With r2SCAN on HSE06 geometries, we obtain for a pair made of a boron atom occupying an aluminum lattice site and a boron atom occupying an aluminum lattice site in wurtzite aluminum nitride (P63mc, #186) (charge -1, spin 1/2, about C1 symmetry, nucleus: Al with 4 N at 1.88 to 2.01 Å, 3.18 Å from the atom with the most spin) (remark: this charge is never the stable one) a ²⁷Al CQ of 7.96 MHz and a spin density integrated over the atom's Voronoi cell of 0.022 electrons.